substrate-free film of 7 cation layers cut parallel to (0001) from a wurtzite-type GaN crystal (P63mc), 2×2 cell, with 3 × (OH⁻ added on the positive face and H⁺ added on the negative face), doped with 1 Sc for Ga per 35 Å² cell, dopants in the middle layers
functional: one-shot HSE06 on r2SCAN+rVV10 orbitals and geometries
remark: not checked against measurements
solution energy (taking up rock-salt ScN and giving off wurtzite GaN): 1.160 eV per Sc